According to r²SCAN, hafnium monosulfide (space group I41md, tetragonal) has an energy relative to the P-6m2 structure of 26.23 meV/atom.
According to HSE, RuB (space group P63/mmc) (remark: doubtful: it includes the strain energy of another functional's geometry) has an energy relative to the P-6m2 structure of 56.73 meV/atom.
According to GGA-PBEsol, MgZnO2 (space group R-3m) has an energy relative to the P-6m2 structure of -6.54 meV/atom.
At the DFT-LDA level, HfTe (space group P63mc, hexagonal) shows an energy relative to the P-6m2 structure of 573.5 meV/atom.
According to GGA-PBEsol, zirconium monotelluride (space group P63mc, hexagonal) has an energy relative to the P-6m2 structure of 608.9 meV/atom.
At the HSE level, HfSe (space group P63/mmc) (remark: doubtful: it includes the strain energy of another functional's geometry) shows an energy relative to the P-6m2 structure of 144.3 meV/atom.
According to PBEsol+SOC, TiNbAlC (space group P63mc, hexagonal) (remark: doubtful: it includes the strain energy of another functional's geometry) has an energy relative to the P-6m2 structure of 0.95 meV/atom.